First-principles data

HSE06 hybrid DFT run on TaAl (110) [I41/amd], film thickness 11.1 Å finished: electron work function = 4.0 eV
r2SCAN meta-GGA run on CdI3 [C2] finished: unit-cell edge length a = 13.12 Å, length of lattice vector b = 6.913 Å, c = 9.425 Å
HSEsol run on Ag2AlGaSSe3 [P1] finished: E_onset (α = 10 μm⁻¹) = 3.191 eV, reflectance (589 nm) = 21.90 %, refractive index n (λ = 589 nm) = 2.757, extinction coefficient at 589 nm = 0.075, refractive index n (λ = 193 nm) = 2.455, extinction coefficient at 193 nm = 1.541
r2SCAN+D3(BJ) run on rhombohedral Bi2Te3 [R-3m], sheet, 1 layer finished: electron effective mass = 0.11 m0